compound; space group; system; functional; computed lowest direct bandgap [eV]
CuC2N3; Cmcm; +1% biaxial strain in the (001) plane; HSE06+D3; 4.144